Simulation summary

formula  symmetry  system  functional  calculated bandgap [eV]  measured
orthorhombic Mg₃SSe₂  Immm  (100) face, thickness t = 9.5 Å  HSE06  1.90  -
MnAlSi  Pnma  (010) surface, 4.5 Å film  HSE06  0.00  -
tetragonal VO₂ (vanadium dioxide)  I4/m  (100) face, thickness t = 10.0 Å  PBEsol  0.00  bulk VO2 (monoclinic M1, P21/c): band gap = 0.7 eV (approximate, insulating phase below 68 C)
cubic Ni₆Zn₂N  Fm3̄m  (111) face, thickness t = 12.5 Å  HSE06  0.00  -